DFT results

- WGe2 on Cd2SeTe(110): r²SCAN with HSE06 band edges (remark: this method failed a lab check: a barrier's change between two contacts on one III–V crystal; this method failed a lab check: a barrier's change between two nitrides or other such compounds on Si or Ge) Schottky barrier height for electrons 0.07 eV, Schottky barrier height for holes 1.03 eV
- Ni$_{3}$Ge (111) deposited on tellurium dioxide (101): r²SCAN+rVV10 shortest film–substrate distance 1.98 Å, interface dipole 0.45 eV